{"formula": "tetragonal Mn2CoNi", "sg": "P4/mmm, no. 123", "xc": "PET-OMat-S (machine-learned potential)", "E_f [eV atom⁻¹]": -0.07}